Computed values

| formula | symmetry | functional | remark | E_mix (ref. Y3In4AlN8 and Y3Ga4AlN8, both C222) [meV atom⁻¹] |
|---|---|---|---|---|
| Y3In2Ga2AlN8 | C222, orthorhombic | SevenNet-l3i5+D3(BJ) (machine-learned potential) | doubtful: the cell and its end members may not have kept one structure | 42.52 |